Relaxed structures from a DFT study of these cases:
- an O vacancy with added F near the interface of Al2O3 on Ga-terminated GaAs(001)
- an O vacancy near the interface of Al2O3 on Ga-terminated GaAs(001)

They can include metastable forms and reference structures, such as a clean host or a free molecule. Learned potentials proposed many of the starting structures, and made any amorphous part.

A periodic cell (Al56As48FGa56H2O94, net moment 1 μB), relaxed in r2SCAN:
257
Lattice="11.3358 0 0 0 11.3358 0 -0.0466 0.1965 31.2178" pbc="T T T"
Ga 8.677 8.703 0.179
Ga 8.173 2.754 0.28
O 1.718 4.079 0.283
Ga 5.808 5.517 0.333
Ga 2.585 8.83 0.253
Ga 0.144 11.266 0.32
Ga 5.282 0.485 0.512
Ga 2.878 2.913 0.999
As 9.828 4.305 1.39
As 1.273 7.163 1.481
As 7.078 7.28 1.49
As 4.117 10.069 1.714
As 9.908 10.076 1.742
As 1.353 1.34 1.92
As 6.978 1.476 1.893
As 4.38 4.46 1.956
Ga 8.479 5.762 2.915
Ga 11.245 2.986 2.982
Ga 2.713 5.865 3.037
Ga 5.633 8.627 3
Ga 11.316 8.556 3.049
Ga 8.473 0.065 3.2
Ga 2.805 0.029 3.301
Ga 5.719 2.995 3.332
As 1.35 4.37 4.441
As 9.87 7.15 4.437
As 9.872 1.589 4.498
As 4.191 7.25 4.452
As 7.023 9.98 4.525
As 4.222 1.535 4.606
As 7.157 4.462 4.563
As 1.343 9.945 4.581
Ga 11.288 0.133 5.9
Ga 2.764 2.979 5.927
Ga 5.621 5.838 5.884
Ga 11.296 5.778 5.886
Ga 8.474 8.566 5.899
Ga 5.654 0.109 5.965
Ga 8.506 2.984 5.958
Ga 2.82 8.606 5.958
As 1.366 1.536 7.338
As 7.072 1.558 7.337
As 4.221 4.402 7.302
As 1.389 7.184 7.323
As 7.038 7.209 7.346
As 9.883 10.033 7.299
As 9.912 4.385 7.359
As 4.22 10.042 7.359
Ga 8.492 0.126 8.722
Ga 5.633 2.979 8.726
Ga 2.817 5.801 8.738
Ga 8.467 5.789 8.75
Ga -0.001 8.645 8.72
Ga 2.802 0.128 8.756
Ga 11.3 2.954 8.763
Ga 5.646 8.647 8.765
As 4.231 1.555 10.139
As 1.404 4.378 10.127
As 9.911 7.229 10.114
As 7.081 10.076 10.142
As 9.884 1.526 10.173
As 7.049 4.375 10.172
As 4.208 7.243 10.163
As 1.399 10.045 10.189
Ga 2.794 2.959 11.533
Ga 0.004 5.82 11.513
Ga 8.526 8.664 11.52
Ga -0.015 0.141 11.602
Ga 5.672 0.159 11.551
Ga 8.445 2.923 11.589
Ga 5.64 5.843 11.553
Ga 2.827 8.647 11.642
As 4.168 4.424 12.9
As 9.944 4.368 12.887
As 7.104 7.279 12.91
As 1.411 1.574 12.998
As 1.357 7.199 13.019
As 9.916 10.034 13.004
As 4.303 10.101 12.994
As 7.018 1.544 13.061
Ga 8.514 5.79 14.207
Ga 2.875 0.182 14.395
Ga -0.01 3.03 14.387
Ga 5.516 3.058 14.352
Ga 2.784 5.768 14.406
Ga 5.748 8.684 14.403
Ga 8.493 11.415 14.425
Ga 0.022 8.665 14.476
As 7.041 4.489 15.587
As 4.281 7.208 15.655
As 9.92 1.568 15.762
As 9.803 7.139 15.778
As 1.65 9.974 15.808
As 4.117 1.736 15.875
As 1.388 4.357 15.95
As 7.164 10.05 15.993
Ga 0.235 0.21 16.913
Ga 8.232 2.903 16.896
Ga 5.815 0.488 17.068
Ga 5.752 5.949 17.055
Ga 3.84 9.15 17.106
Ga 11.257 5.844 17.222
Ga 8.297 8.2 17.385
Ga 2.391 2.69 17.568
O 6.989 1.784 17.846
O 6.669 7.415 17.929
F 0.717 7.624 17.959
H 5.026 5.042 18.092
O 1.29 1.246 18.168
O 10.987 10.564 18.376
O 4.696 11.27 18.406
O 8.589 3.732 18.471
O 9.534 8.18 18.83
O 4.269 8.5 18.82
O 11.126 5.061 18.88
Al -0.022 8.908 18.901
O 2.777 3.756 19.079
Al 7.402 2.37 19.515
O 1.75 9.846 19.491
Al 5.938 7.758 19.61
Al 0.901 11.428 19.583
Al 9.866 3.855 19.712
Al 5.12 0.408 19.977
Al 1.216 4.7 20.02
Al 3.333 9.386 20.032
Al 4.33 3.636 20.137
O 6.225 3.724 20.088
O 6.817 0.623 20.286
O 9.011 2.249 20.286
O 0.228 3.118 20.304
O 1.912 6.428 20.329
O 7.512 6.954 20.3
O 5.186 6.273 20.384
Al 9.035 7.731 20.547
O 4.327 1.917 20.627
O 6.098 9.269 20.628
O 11.211 8.484 20.658
Al 7.016 5.311 20.77
O 10.801 11.265 20.801
O 8.919 4.854 20.896
O 1.745 0.928 21.017
Al 3.555 6.464 21.072
O 4.034 10.769 21.058
O 8.744 9.354 21.206
O 3.406 4.576 21.33
O 3.641 8.263 21.343
Al 7.33 10.471 21.293
Al 9.662 1.134 21.379
Al 0.577 6.978 21.455
O 0.234 5.208 21.615
Al 0.844 2.28 21.705
Al 10.397 9.785 21.662
Al 3.327 0.986 21.766
O 9.869 7.076 22.11
O 8.499 0.261 22.265
Al 5.012 9.184 22.251
Al 9.893 5.223 22.402
O 6.729 5.207 22.536
O 10.708 1.868 22.623
O 2.113 2.8 22.829
O 6.41 10.318 22.91
O 3.537 6.402 22.99
O 1.049 7.617 23.043
Al 3.063 4.438 23.089
O 6.007 7.831 23.09
O 6.641 2.082 23.282
O 3.972 0.772 23.402
O 8.968 3.834 23.352
Al 5.4 6.135 23.391
O 10.771 9.694 23.37
Al 7.171 3.78 23.515
O 3.705 9.35 23.631
O 4.694 4.281 23.709
Al 7.621 0.34 23.805
Al 2.666 7.83 23.776
Al 10.63 7.55 23.857
Al 9.806 2.454 24.04
O 10.638 5.759 24.034
Al 7.113 8.848 24.113
O 1.49 0.695 24.272
Al 5.289 1.586 24.271
Al 0.378 10.684 24.516
Al 3.069 10.846 24.476
Al 1.533 2.576 24.634
O 2.067 4.416 24.606
O 8.237 10.168 24.577
O 8.774 7.784 24.707
O 8.741 1.376 24.879
O 11.148 3.063 24.983
O 5.297 6.243 25.14
O 1.744 9.712 25.078
O 6.398 0.486 25.241
O 6.833 4.184 25.192
Al 10.876 4.78 25.43
Al 5.03 4.403 25.497
O 2.333 7.167 25.485
Al 9.481 9.369 25.512
O 4.665 2.595 25.551
O 11.018 8.137 25.59
O 6.109 8.936 25.658
O 10.591 10.773 25.853
O 3.975 11.367 25.939
Al 2.258 5.446 26.049
Al 1.337 8.444 26.246
O 2.014 2.277 26.398
O 9.402 5.118 26.361
Al 5.857 7.315 26.381
Al 5.641 10.508 26.396
Al 7.774 1.146 26.452
Al 8.97 7.09 26.526
Al 3.682 1.687 26.63
Al 7.623 4.559 26.735
O 3.75 4.832 26.708
O 0.634 5.218 26.764
O 7.35 6.493 26.854
O 7.925 2.772 27.079
O 8.879 8.903 27.113
O 4.606 7.219 27.614
Al 10.531 11.076 27.581
O 6.678 11.477 27.639
O 9.071 0.676 27.839
Al 0.862 2.285 27.801
O 6.051 4.514 27.811
O 2.083 8.99 27.782
O 4.82 9.829 27.871
O 0.698 0.541 28.044
O 10.678 3.152 28.017
O 9.953 6.908 28.02
Al 10.41 5.167 28.121
O 4.348 1.655 28.238
Al 4.51 5.527 28.299
Al 3.741 8.524 28.415
Al 9.021 2.643 28.46
O 11.008 9.688 28.533
O 8.637 4.507 28.772
Al 9.659 8.538 28.783
Al 4.834 11.298 28.805
Al 1.421 10.338 28.935
O 1.864 2.829 29.145
O 3.057 5.371 29.189
Al 7.699 11.449 29.24
Al 6.961 4.857 29.301
O 3.021 11.279 29.321
Al 3.139 1.708 29.558
O 0.111 5.343 29.6
O 5.707 6.044 29.739
O 8.428 9.835 29.729
Al 1.717 4.565 29.825
O 8.292 1.843 29.909
O 3.533 8.477 30.098
O 6.019 11.444 30.111
H 10.795 0.974 30.404
O 9.793 7.725 30.489
O 1.173 10.136 30.721
O 6.908 4.227 30.938
O 3.956 1.979 31.07
Ga 10.87 6.265 31.152

A periodic cell (Al56As48FGa56H2O94, net moment 1 μB), relaxed in r2SCAN:
257
Lattice="11.3358 0 0 0 11.3358 0 -0.0466 0.1965 31.2178" pbc="T T T"
Ga 8.671 8.703 0.176
Ga 2.577 8.825 0.244
Ga 8.168 2.75 0.277
O 1.732 4.089 0.276
Ga 5.8 5.511 0.343
Ga 0.136 11.257 0.326
Ga 5.275 0.475 0.506
Ga 2.873 2.907 0.998
As 9.829 4.291 1.389
As 1.274 7.15 1.48
As 7.081 7.265 1.496
As 4.117 10.051 1.709
As 9.909 10.056 1.75
As 1.353 1.327 1.92
As 6.98 1.455 1.886
As 4.382 4.439 1.968
Ga 8.479 5.736 2.921
Ga 11.239 2.962 2.99
Ga 2.709 5.841 3.043
Ga 5.629 8.602 3.005
Ga 11.314 8.53 3.056
Ga 8.467 0.039 3.204
Ga 5.719 2.962 3.338
Ga 2.803 11.341 3.3
As 1.351 4.338 4.449
As 9.874 7.115 4.446
As 9.873 1.554 4.505
As 4.192 7.217 4.458
As 7.023 9.947 4.533
As 4.226 1.498 4.614
As 7.161 4.425 4.569
As 1.347 9.913 4.584
Ga 11.287 0.09 5.907
Ga 2.764 2.937 5.936
Ga 11.296 5.737 5.901
Ga 5.62 5.793 5.891
Ga 8.472 8.524 5.908
Ga 5.651 0.065 5.98
Ga 8.505 2.942 5.968
Ga 2.819 8.566 5.965
As 1.37 1.486 7.347
As 7.077 1.508 7.35
As 4.226 4.351 7.314
As 1.396 7.137 7.336
As 9.888 9.982 7.308
As 9.915 4.334 7.371
As 7.04 7.155 7.355
As 4.221 9.988 7.373
Ga 8.495 0.069 8.736
Ga 5.633 2.919 8.743
Ga -0.001 8.588 8.733
Ga 2.799 0.069 8.77
Ga 11.301 2.897 8.776
Ga 2.824 5.747 8.752
Ga 8.462 5.726 8.764
Ga 5.645 8.583 8.78
As 1.415 4.312 10.135
As 9.914 7.16 10.122
As 4.241 1.477 10.154
As 9.889 1.462 10.191
As 7.05 4.306 10.195
As 4.217 7.175 10.19
As 1.396 9.986 10.209
As 7.088 10.005 10.15
Ga 2.799 2.878 11.537
Ga 0.005 5.744 11.518
Ga 8.528 8.589 11.53
Ga 5.682 0.072 11.571
Ga 11.317 0.074 11.633
Ga 8.441 2.842 11.614
Ga 5.642 5.762 11.591
Ga 2.828 8.584 11.657
As 4.177 4.31 12.924
As 9.954 4.282 12.896
As 7.125 7.201 12.934
As 1.423 1.503 13.02
As 1.35 7.134 13.017
As 4.314 10.02 13.023
As 9.898 9.961 13.027
As 7.03 1.439 13.092
Ga 8.56 5.723 14.226
Ga 2.908 0.132 14.42
Ga -0.018 2.938 14.411
Ga 5.528 2.934 14.39
Ga 2.742 5.651 14.374
Ga 5.755 8.589 14.434
Ga 0.007 8.592 14.482
Ga 8.465 11.289 14.499
As 7.09 4.372 15.563
As 4.316 6.996 15.606
As 9.943 1.435 15.795
As 9.807 7.098 15.806
As 1.654 9.909 15.782
As 1.344 4.319 15.945
As 4.127 1.655 15.962
As 7.116 9.929 16.101
Ga 8.268 2.8 16.888
Ga 3.812 8.929 16.932
Ga 0.311 0.157 16.976
Ga 5.758 5.733 17.056
Ga 5.767 0.364 17.215
Ga 11.272 5.851 17.273
Ga 8.249 8.01 17.461
Ga 2.414 2.763 17.581
O 6.986 1.741 17.881
F 0.847 7.657 17.932
H 5.016 4.725 17.992
O 6.64 7.142 17.973
O 1.33 1.294 18.181
O 8.701 3.669 18.438
O 11.215 10.476 18.466
O 4.373 8.474 18.656
O 4.683 11.238 18.689
O 11.215 5.07 18.917
O 9.366 7.892 18.887
O 2.815 3.913 19.002
Al 0.652 8.986 19.02
Al 7.502 2.418 19.5
O 2.096 10.002 19.473
Al 1.038 0.168 19.624
Al 5.823 7.635 19.577
Al 9.985 3.862 19.693
Al 3.851 9.745 19.813
Al 5.162 0.766 20.111
O 6.369 3.792 20.074
Al 4.367 4.07 20.092
Al 1.354 4.762 20.112
O 4.865 6.06 20.198
O 6.874 0.747 20.321
O 9.082 2.312 20.332
O 0.299 3.169 20.343
O 1.813 6.631 20.274
O 7.297 6.913 20.468
Al 8.862 7.702 20.546
O 6.08 9.308 20.513
O 0.033 8.624 20.637
O 4.34 2.242 20.7
Al 7.221 5.198 20.827
O 10.872 11.338 20.808
O 9.024 4.901 20.878
O 1.823 1.002 21.043
Al 3.414 6.686 21.031
O 3.804 8.434 21.141
O 8.738 9.375 21.141
Al 7.327 10.503 21.228
O 4.205 11.017 21.182
O 3.035 4.678 21.278
Al 9.704 1.162 21.4
Al 0.509 7.062 21.448
Al 10.405 9.814 21.576
Al 0.864 2.307 21.73
O 0.299 5.263 21.676
Al 3.37 1.222 21.839
O 9.905 7.135 22.031
O 8.531 0.268 22.249
Al 5.015 9.276 22.226
Al 9.969 5.263 22.409
O 6.724 5.203 22.538
O 10.736 1.896 22.655
O 2.141 2.801 22.87
O 3.51 6.563 22.915
O 6.446 10.345 22.872
O 6.009 7.88 23.047
Al 2.937 4.539 23.055
O 1.028 7.669 23.05
O 6.651 2.123 23.277
O 8.995 3.873 23.344
Al 5.364 6.197 23.333
O 10.74 9.711 23.324
O 3.969 0.868 23.467
Al 7.207 3.804 23.527
O 4.589 4.392 23.63
O 3.701 9.415 23.587
Al 7.632 0.363 23.778
Al 10.626 7.636 23.842
Al 2.623 7.935 23.809
O 10.608 5.838 24.04
Al 9.817 2.486 24.05
Al 7.112 8.883 24.088
O 1.475 0.713 24.293
Al 5.313 1.635 24.29
Al 0.362 10.69 24.474
Al 3.064 10.904 24.458
Al 1.526 2.602 24.65
O 1.995 4.489 24.597
O 8.223 10.208 24.591
O 8.763 7.827 24.681
O 8.738 1.409 24.865
O 11.143 3.107 24.998
O 1.743 9.702 25.018
O 5.271 6.296 25.088
O 6.398 0.519 25.232
O 6.786 4.218 25.173
Al 4.975 4.468 25.416
Al 10.87 4.833 25.421
O 4.648 2.661 25.529
O 2.32 7.208 25.497
Al 9.461 9.4 25.518
O 11 8.183 25.589
O 6.091 8.968 25.629
O 10.595 10.793 25.835
O 3.966 11.4 25.946
Al 2.235 5.493 26.057
Al 1.316 8.485 26.246
O 9.38 5.141 26.346
Al 5.837 7.346 26.346
Al 7.776 1.165 26.442
O 2.017 2.321 26.401
Al 5.633 10.535 26.382
Al 8.952 7.108 26.512
Al 3.689 1.732 26.62
Al 7.588 4.583 26.72
O 3.744 4.879 26.675
O 0.611 5.265 26.772
O 7.325 6.515 26.814
O 7.916 2.798 27.06
O 8.857 8.919 27.109
O 4.607 7.242 27.601
Al 10.533 11.101 27.565
O 6.673 11.5 27.629
O 9.068 0.695 27.817
Al 0.857 2.31 27.801
O 6.05 4.539 27.822
O 2.081 9.032 27.766
O 4.82 9.849 27.86
O 0.696 0.565 28.037
O 10.672 3.173 28.012
O 9.931 6.927 28.011
Al 10.399 5.189 28.118
O 4.348 1.685 28.23
Al 4.513 5.549 28.286
Al 9.011 2.67 28.448
Al 3.738 8.547 28.4
O 11.002 9.707 28.515
O 8.635 4.526 28.776
Al 9.649 8.558 28.776
Al 4.832 11.322 28.788
Al 1.419 10.363 28.93
O 1.86 2.845 29.145
O 3.045 5.385 29.154
Al 7.694 11.462 29.232
Al 6.958 4.872 29.31
O 3.02 11.3 29.309
Al 3.139 1.727 29.552
O 0.106 5.358 29.598
O 8.425 9.848 29.726
Al 1.716 4.583 29.819
O 5.696 6.054 29.75
O 8.286 1.855 29.893
O 3.515 8.482 30.078
O 6.013 11.454 30.099
H 10.777 0.964 30.413
O 9.791 7.734 30.482
O 1.171 10.14 30.713
O 6.903 4.227 30.941
O 3.954 1.978 31.069
Ga 10.862 6.271 31.152

A periodic cell (Al56As48FGa56H2O94, charge +1), relaxed in r2SCAN:
257
Lattice="11.3358 0 0 0 11.3358 0 -0.0466 0.1965 31.2178" pbc="T T T"
Ga 8.674 8.691 0.173
Ga 8.174 2.741 0.285
O 1.741 4.087 0.27
Ga 5.801 5.503 0.345
Ga 2.588 8.819 0.255
Ga 0.14 11.251 0.323
Ga 5.282 0.473 0.512
Ga 2.875 2.904 0.999
As 9.825 4.293 1.394
As 1.27 7.152 1.483
As 7.071 7.268 1.492
As 4.112 10.059 1.718
As 9.901 10.06 1.743
As 1.346 1.332 1.918
As 6.974 1.462 1.895
As 4.375 4.444 1.97
Ga 8.468 5.744 2.918
Ga 11.233 2.967 2.988
Ga 2.701 5.846 3.043
Ga 5.621 8.61 3.005
Ga 11.305 8.538 3.052
Ga 8.462 0.044 3.202
Ga 5.711 2.973 3.34
Ga 2.793 11.351 3.302
As 1.335 4.35 4.449
As 9.857 7.129 4.443
As 9.859 1.567 4.503
As 4.174 7.233 4.459
As 7.009 9.961 4.532
As 4.21 1.515 4.613
As 7.146 4.443 4.572
As 1.33 9.928 4.583
Ga 11.269 0.106 5.903
Ga 2.745 2.955 5.931
Ga 11.273 5.75 5.893
Ga 5.6 5.815 5.887
Ga 8.454 8.541 5.901
Ga 5.636 0.086 5.972
Ga 8.489 2.959 5.964
Ga 2.797 8.583 5.965
As 1.346 1.509 7.344
As 7.054 1.534 7.349
As 4.197 4.379 7.31
As 1.36 7.158 7.331
As 9.861 10.006 7.305
As 9.889 4.355 7.375
As 7.015 7.184 7.353
As 4.201 10.017 7.368
Ga 8.471 0.095 8.729
Ga 5.608 2.956 8.729
Ga 2.786 5.774 8.742
Ga 11.292 8.603 8.726
Ga 2.775 0.096 8.759
Ga 11.278 2.918 8.772
Ga 8.429 5.753 8.757
Ga 5.624 8.62 8.772
As 4.206 1.525 10.141
As 1.373 4.351 10.139
As 9.858 7.193 10.134
As 9.862 1.488 10.19
As 7.006 4.353 10.196
As 4.179 7.215 10.171
As 1.369 9.998 10.187
As 7.062 10.044 10.159
Ga 5.652 0.136 11.548
Ga 2.773 2.929 11.527
Ga 11.284 5.774 11.517
Ga 8.415 2.894 11.587
Ga 5.587 5.821 11.58
Ga 2.789 8.606 11.642
Ga 8.464 8.608 11.555
Ga 11.289 11.406 11.599
As 9.882 4.343 12.908
As 4.123 4.388 12.934
As 1.394 1.514 12.965
As 1.326 7.14 13.021
As 7.014 7.261 12.984
As 9.889 9.956 13.026
As 4.277 10.068 12.99
As 6.994 1.516 13.067
Ga 8.465 5.786 14.249
Ga 11.284 2.932 14.322
Ga 2.928 0.214 14.366
Ga 5.525 3.057 14.365
Ga 2.675 5.67 14.436
Ga 8.427 11.328 14.402
Ga 11.312 8.556 14.485
Ga 5.651 8.69 14.486
As 9.86 1.485 15.681
As 7.006 4.492 15.669
As 4.152 7.139 15.703
As 1.567 10.041 15.707
As 9.799 7.05 15.845
As 4.138 1.751 15.888
As 1.241 4.227 15.944
As 7.117 10.042 16.044
Ga 0.187 0.255 16.913
Ga 8.338 2.922 16.893
Ga 5.852 0.554 17.111
Ga 5.692 5.966 17.137
Ga 10.78 5.278 17.246
Ga 2.92 8.592 17.172
Ga 8.297 8.203 17.38
Ga 2.386 2.699 17.543
O 7.092 1.909 17.929
O 9.451 3.994 17.944
F 0.982 7.942 17.907
O 6.659 7.413 17.997
O 1.278 1.269 18.143
H 5.01 5.036 18.194
O 10.958 10.621 18.365
O 4.697 11.422 18.416
O 3.919 8.607 18.663
O 9.562 8.227 18.799
Al -0.002 8.981 18.911
O 2.812 3.788 19.043
O 11.242 5.302 19.038
Al 0.865 0.178 19.583
O 1.651 9.925 19.598
Al 7.254 2.211 19.675
Al 10.024 3.923 19.657
Al 6.138 7.703 19.72
Al 5.033 0.44 20.017
Al 1.333 4.776 20.026
Al 3.262 9.454 20.034
O 8.982 2.322 20.064
Al 4.343 3.685 20.111
O 6.296 3.731 20.099
O 0.278 3.148 20.22
O 6.747 0.609 20.335
O 7.656 6.926 20.348
O 5.245 6.313 20.417
O 1.949 6.512 20.368
Al 9.18 7.77 20.543
O 6.105 9.274 20.577
O 4.337 1.986 20.674
O 11.143 8.492 20.66
Al 7.144 5.28 20.82
O 10.756 11.345 20.757
O 8.994 4.791 20.865
O 1.73 0.998 20.996
Al 3.593 6.536 21.076
O 3.982 10.819 21.079
O 8.755 9.362 21.236
Al 9.634 1.25 21.274
O 3.401 4.628 21.29
O 3.693 8.319 21.303
Al 7.336 10.459 21.295
Al 0.579 6.974 21.473
Al 0.854 2.368 21.67
O 0.346 5.156 21.682
Al 10.399 9.876 21.661
Al 3.278 1.097 21.822
O 9.944 7.018 22.1
O 8.496 0.345 22.191
Al 5.01 9.21 22.252
Al 9.966 5.182 22.412
O 10.682 1.982 22.525
O 6.788 5.222 22.552
O 2.188 2.783 22.788
O 6.42 10.336 22.88
O 3.562 6.441 22.976
O 1.06 7.638 23.05
Al 3.087 4.472 23.066
O 6.036 7.851 23.058
O 6.658 2.101 23.277
O 10.817 9.771 23.341
O 3.999 0.778 23.41
O 8.982 3.847 23.355
Al 5.429 6.156 23.379
Al 7.19 3.792 23.544
O 3.725 9.352 23.632
O 4.725 4.319 23.676
Al 7.655 0.357 23.777
Al 2.674 7.845 23.795
Al 10.658 7.519 23.871
Al 9.831 2.46 24.017
O 10.675 5.738 24.05
Al 7.145 8.844 24.1
O 1.514 0.715 24.252
Al 5.319 1.578 24.279
O 8.283 10.166 24.505
Al 0.41 10.703 24.521
Al 3.101 10.854 24.478
Al 1.576 2.581 24.631
O 2.102 4.411 24.582
O 8.805 7.781 24.686
O 8.775 1.376 24.853
O 11.18 3.054 24.952
O 5.319 6.267 25.124
O 1.775 9.728 25.086
O 6.441 0.482 25.225
O 6.844 4.199 25.205
Al 10.886 4.758 25.447
O 4.679 2.612 25.53
Al 5.044 4.423 25.48
O 2.341 7.169 25.487
Al 9.508 9.378 25.494
O 11.043 8.157 25.571
O 6.146 8.946 25.644
O 10.61 10.784 25.847
O 4.014 11.384 25.932
Al 2.271 5.443 26.044
Al 1.354 8.457 26.252
Al 7.806 1.144 26.446
O 2.038 2.283 26.394
O 9.412 5.116 26.361
Al 5.877 7.327 26.378
Al 5.671 10.513 26.399
Al 8.981 7.096 26.522
Al 3.71 1.705 26.629
O 3.771 4.841 26.688
Al 7.635 4.561 26.755
O 0.655 5.201 26.758
O 7.364 6.5 26.85
O 7.942 2.77 27.064
O 8.894 8.908 27.089
O 4.626 7.225 27.608
Al 10.551 11.082 27.579
O 6.706 11.476 27.626
O 9.093 0.683 27.828
Al 0.877 2.29 27.798
O 6.059 4.517 27.812
O 2.099 8.994 27.785
O 4.834 9.83 27.862
O 0.717 0.545 28.04
O 10.687 3.153 28.007
O 9.969 6.915 28.008
Al 10.407 5.168 28.128
O 4.363 1.655 28.239
Al 4.516 5.534 28.294
Al 3.756 8.523 28.417
Al 9.031 2.635 28.455
O 11.021 9.688 28.523
O 8.633 4.508 28.759
Al 9.667 8.543 28.778
Al 4.828 11.29 28.81
Al 1.432 10.338 28.939
O 1.879 2.838 29.137
O 3.032 5.402 29.139
Al 7.703 11.446 29.24
Al 6.956 4.848 29.311
O 3.027 11.282 29.32
Al 3.148 1.712 29.558
O 0.105 5.338 29.603
O 5.691 6.025 29.748
O 8.436 9.829 29.717
Al 1.722 4.577 29.813
O 8.294 1.839 29.902
O 3.548 8.487 30.098
O 6.022 11.437 30.105
H 10.791 0.952 30.399
O 9.792 7.718 30.481
O 1.178 10.127 30.721
O 6.911 4.219 30.945
O 3.96 1.974 31.073
Ga 10.868 6.26 31.157
